Compound & Symmetry & Case & Theory & Remark & Result \\
\hline
gaseous ZnEt(OEt) & - & name: ethoxo(ethyl)zinc & binary-encounter-Bethe (BEB) theory on G0W0 levels//ωB97X-D3(BJ) & not checked against measurements & electron energy at the ionization cross section maximum 82 eV \\
GeSe2 glass & - & one H2O molecule, at the minimum-energy site of one simulation cell, centre 2.76 Å from the closest atom of the guest-free glass, closest contact H···Se = 2.35 Å & rev-vdW-DF2 on r2SCAN+rVV10 geometries & not checked against measurements; a learned potential made the glass & insertion energy (from the gas phase, negative when bound) -0.56 eV \\
amorphous mixed oxide of indium, gallium and zinc in the atomic proportions 1:1:2 & - & O atom (of a hydroxyl; neighbours Zn at 2.01 Å (which has 4 O), Zn at 2.02 Å (4 O), Zn at 2.03 Å (3 O); H at 0.987 Å; 0.99 Å from the defect) at interstitial H (charge -1; as a hydroxyl; nearest metals Zn at 2.4 Å, Zn at 2.4 Å, Zn at 2.5 Å, Zn at 2.8 Å and In at 2.9 Å) & DFT-r2SCAN & not checked against measurements; a learned potential made the glass; it may ionize in a larger cell; metals trap two of the electrons, and in HSE06 such forms are almost never as stable as charge +1; includes a lasting rearrangement of the glass; without the cell's charged background, about 0.2 eV higher per unit of positive charge; with the core hole its sign may differ & initial-state O 1s core-level shift (CLS) from the mean O binding energy in the defect-free film 1.18 eV; O 1s binding energy shift without final-state effects, relative to the same atom in the absence of the defect 1.46 eV \\
alpha-quartz germanium dioxide & P3121 & hafnium interstitial defect, at the energy minimum of the migration path & DFT-HSE06 & a rival form or path lies close; not checked against measurements & lowest of the three principal elastic dipole components, charge +4, Fermi level pinned to the VBM (positive = lattice dilation) -8.0 eV; intermediate principal component of the defect elastic dipole in charge state +4, Fermi energy at the valence-band maximum, positive for a defect that expands the host -3.6 eV; elastic dipole tensor, max. principal value (q = +4, EF at VBM, > 0 for expansion) 1.4 eV \\
cubic ZrC (zirconium carbide) & Fm-3m & vacancy-mediated antimony diffusion, Zr-site species + V_Zr pair, chemical-potential range cut off by elemental precipitation or spontaneous vacancies, stability against other compounds not imposed & RPBE on r2SCAN geometries & the same calculation in r2SCAN missed its lab check; a lower path may be missing; diffusion in real samples may be far faster & activation energy of diffusion with equilibrium vacancies, Zr-rich 8.91 eV; activation energy of diffusion with equilibrium vacancies, C-rich 8.03 eV \\
initial intermediate in aqueous-phase Ge–O bond breaking by HF2⁻ in the Ge(OH)3–OGe(OH)3 cluster model of GeO2 & - & 6 further explicit waters, etchant at 1 mol/L, associative path; at this point: adduct & ωB97M-V/SMD//B3LYP-D4 & - & Wiberg bond index of the Ge–O bond to the leaving group 0.54; IAO charge on the central Ge atom 1.75 e; partial charge on the leaving oxygen from intrinsic atomic orbital analysis -0.94 e; new-bond Ge–F Wiberg index 0.47 \\
cubic ordered Mg0.25Zn0.75Se & P-43m & tantalum on the magnesium site, ordered alloy & DD-RSH-CAM & - & closest tantalum–selenium distance, charge state +3 2.42 Å; off-centre displacement of the Ta atom at charge +3 0.02 Å; closest tantalum–selenium distance, charge state +2 2.47 Å; off-centre displacement of the Ta atom at charge +2 0.01 Å; closest tantalum–selenium distance, charge state +1 2.53 Å; off-centre displacement of the Ta atom at charge +1 0.01 Å \\
Ga2O3 in the amorphous phase & - & O atom (bonded to 3 Ga; 1.98 Å from the defect) at interstitial H (charge -1; as a hydroxyl; nearest metals Ga at 2.3 Å, Ga at 2.5 Å, Ga at 2.7 Å, Ga at 2.8 Å and Ga at 3.0 Å) & DFT-r2SCAN & such values missed their lab check; a learned potential made the glass; metals trap two of the electrons; includes a lasting rearrangement of the glass & ¹⁷O quadrupole coupling constant (C_Q) 3.81 MHz; electric field gradient asymmetry parameter 0.55 \\
low-cristobalite SiO2(101) (single-silanol coverage: 4.9 nm⁻²) & - & band of the skeletal bend at N bonded to two C and Si (mixed with the rock of CH3 bonded to C; one mode per cell) at the reacting site after the step O-SiMe3* + SiH2(NEt2)2 → O-SiH2(NEt2)* + SiMe3(NEt2) (earlier: SiMe3(NMe2) binds at O-H and loses NMe2 as HNMe2), lateral cell size 1.6 nm² & rev-vdW-DF2 & such values missed their lab check in r2SCAN+rVV10; the product may have lower forms; less sure, as it couples to atoms that were held & vibrational frequency in the harmonic approximation 489 cm-1 \\
clean GaP(001)-2×4 with mixed dimers & - & reaction PH2C(CH3)3(g) → PHC(CH3)3* + H* (dissociative adsorption; PHC(CH3)3 goes to the Ga atom and H to the P atom) at the two atoms of one dimer (bare Ga and bare P), 2.36 nm² cell & rev-vdW-DF2//r2SCAN+rVV10 & not checked against measurements & energy of adsorption of the unreacted species (exothermic taken as negative) -0.97 eV; reaction energy relative to the separated reactants -0.92 eV \\
amorphous gallium-zinc oxide (2:1 Ga:Zn) & - & Ga atom (with a share of the trapped electrons; neighbours O at 1.86, 1.86 and 1.97 Å; nearest metal Ga at 2.57 Å; 1.44 Å from the defect) at an O vacancy (charge 0; the missing O was bonded to 2 Ga and 1 Zn; nearest metals Ga at 1.4 Å, Zn at 1.7 Å, Ga at 1.8 Å, Zn at 3.3 Å and Ga at 3.5 Å) & HSE06 on r2SCAN geometries & such values missed their lab check; a learned potential made the glass; the sign means little, as η is near 1 & ⁷¹Ga NMR quadrupolar coupling parameter C_Q 21.3 MHz; electric field gradient asymmetry parameter 0.96 \\
non-crystalline HfO2 with 6.7 F atoms per square nanometre & - & ligand transfer F* + GeCl4 → Cl* + GeFCl3, which hands Cl to a top Hf atom (originally bonded to 5 F and 1 O), lateral cell area of 1.19 nm² & r2SCAN+rVV10 & one patch of a glass that a learned potential made; the surface is metastable, as it has a lower form & chlorine-hafnium distance in the transition-state geometry, for the bond that forms 2.54 Å; germanium-fluorine distance in the transition-state geometry, for the bond that forms 1.90 Å; interatomic Ge-Cl distance in the activated complex (bond cleaved by the reaction) 2.47 Å; interatomic F-Hf distance in the activated complex (bond cleaved by the reaction) 2.18 Å; minimum possible magnitude of the TS imaginary frequency 42 cm-1 \\